Computed values

Crystal & Space group & Case & Theory & Remark & E_surf [J m-2] \\
\hline
Ba2SrZn2Ga2 (11-20) surface & R-3m & film 11.2 angstroms in thickness & HSE & doubtful: it includes the strain energy of another functional's geometry & 0.60 \\
ScRuIn & P-62m & (10-10) surface, 10.9 Å film & r²SCAN & - & 1.47 \\